When the surface reaction Nb(CH3)3Cl2* → Nb(CH2)(CH3)2Cl2* + H* on silicon-terminated NbSi2(10-12) precovered with 6.5 CH3/nm² (surface cell area 1.53 nm²) is calculated with harmonic transition-state theory on optB88-vdW//rev-vdW-DF2 (remark: the same calculation in rev-vdW-DF2 missed its lab check on clean surfaces' barriers; the barrier may be far too high, as the path may not begin at the reactant's lowest pose; the saddle has no imaginary mode on a rigid slab; the surface itself rearranges; the layer rearranges into a higher form than its reference, and a lower one may exist; may include a further rebuilding of the surface; may be too fast, as any rise to the separated fragments isn't counted), the log10 of the reaction probability per collision from the gas (300 °C, if the layer doesn't block it) is -13.3.
When an O atom (neighbours In at 2.11 Å (which has 5 O), In at 2.12 Å (6 O), In at 2.29 Å (5 O), In at 2.57 Å (6 O); 2.57 Å from the defect) at an O vacancy (charge 0; the missing O was bonded to 3 In; nearest metals In at 1.6 Å, In at 1.9 Å, In at 2.3 Å, In at 3.3 Å and In at 3.5 Å) in a-InGaO (In:Ga = 2:1) (1 eV broadening, energies calibrated against the measured ZnO peak) is calculated with LAK with a full core hole on r2SCAN geometries (remark: not checked against measurements; a learned potential made the glass), the peak cross-section of the O K-edge absorption (1st of 4 peaks) is 0.97 Mb, the peak cross-section of the O K-edge absorption (2nd of 4 peaks) is 0.78 Mb, the peak cross-section of the O K-edge absorption (3rd of 4 peaks) is 0.73 Mb and the peak cross-section of the O K-edge absorption (4th of 4 peaks) is 0.52 Mb.
We ran rev-vdW-DF2 on the surface dissociation step Hf(NH3)F3* + * → Hf(NH2)F3* + H* on Hf/N-terminated HfN(100) (remark: the barrier may be too low, as DFT didn't follow the whole path) and found that its N-H distance in the transition state (breaking bond) is 1.23 Å, its magnitude of the transition state's imaginary frequency (rigid slab) is 887 cm-1, its net Bader charge on the adsorbate in the transition state is -0.66 e and its zero-point correction to the forward barrier is -0.12 eV.
When hafnium on the lead site in rocksalt PbSe is calculated with DFT-HSE06, the distance from the Hf atom to its nearest neighbour, Se (charge +2) is 2.70 Å and the displacement of the Hf atom from the lattice site (charge +2) is 0.01 Å.